(010) orthorhombic ordered Ge0.5Si0.5O2 surface (Cmmm), 12.3 Å film; r2SCAN; calculated band-gap energy: 3.2 eV
IrIn8O8 (I4/mmm), neutral C interstitial, 34-atom cell; LDA; DOS near EF (about ±0.4 eV): 0.018 states/eV per atom; cell spin magnetic moment: 0.000 μB; maximum local spin moment: 0.000 μB
Nb13Pd3 (Amm2), Hf substituting for Nb (site 5 of 7), 1 in 26; HSE06; DOS near EF (about ±0.4 eV): 0.699 states/eV per atom
In3GaAl8As12 (Cm); LDA (remark: doubtful: it includes the strain energy of another functional's geometry); E_form: -0.4 eV atom⁻¹
calcium titanate-type magnesium aluminum oxide, Bi substitutional on Mg (Bi_Mg), 1 in 10; SevenNet-0 (machine-learned potential); substitutional energy: 7.0 eV
orthorhombic Ag2SiTe3 (Cmc2_1); mTASK; conduction-band effective mass: 0.20 m_0
(10-11) trigonal Ba2SeH2 surface (P-3m1), 6.9 Å film; PBEsol; CBM depth below vacuum: 1.4 eV
(11-20) trigonal Mg2B surface (P-3m1), 9.4 Å film; MGGAC; DOS near EF (about ±0.2 eV): 0.349 states/eV per atom